Within DFT-HSE06, YPdPb [P-62m, no. 189] (structure optimized with r2SCAN) is found to have a G/A (ballistic) across (0001) of 0.436 ×10¹⁵ S/m², a G/A (ballistic) across (10-10) of 0.153 ×10¹⁵ S/m², a G/A (ballistic) across (11-20) of 0.151 ×10¹⁵ S/m² and a G/A (ballistic) across (10-11) of 0.389 ×10¹⁵ S/m².